{"compound": "Na2SnSe3", "space_group": "P21/c, #14", "method": "r2SCAN+rVV10", "ρ [g/cm3]": 4.08, "formation energy with respect to competing phases [meV atom⁻¹]": 29, "crystal binding energy relative to isolated atoms [eV/atom]": 3.22, "observed": "Na2SnSe3 (orthorhombic): density 3.86 g/cm³ (single crystal, calculated from X-ray cell)"}
{"compound": "orthorhombic perovskite LaScO3", "method": "G₀W₀@r2SCAN, before the exciton", "calculated QP gap E_g (G₀W₀, no e–h interaction) [eV]": 6.98}
{"compound": "Mg3ZnGa8Sn4N16", "space_group": "I-4m2, #119", "system": "(101) face", "method": "r²SCAN", "remark": "may be polar", "surface energy [J m⁻²]": 2.23}
{"compound": "FeCo3Ge", "space_group": "Cmcm, #63", "system": "helium interstitial (He(i))", "method": "r²SCAN", "He binding energy (one added atom) [eV]": -4.74, "relaxation volume of one He interstitial [Å^3]": 8.4, "change in the cell's net magnetic moment due to a single helium interstitial [Bohr magnetons]": 0.21}